Computed values

rhombohedral Sc<sub>4</sub>Pd<sub>2</sub>AgIn in R-3m, neutral Sc-on-In antisite, relative to the pure elements, supercell of 32 atoms by r2SCAN meta-GGA -> defect formation enthalpy ΔH<sub>f</sub> 1.75 eV
Cd2Ge2P3As in C2 by HSE06 hybrid DFT -> polycrystalline shear modulus in the Voigt-Reuss-Hill approximation 38.16 GPa, E<sub>VRH</sub> 97.16 GPa, VRH Poisson's ratio 0.273, speed of sound (longitudinal, polycrystalline) 5.032 km/s, polycrystalline shear wave velocity 2.812 km/s, Debye temperature from elastic constants 327.1 K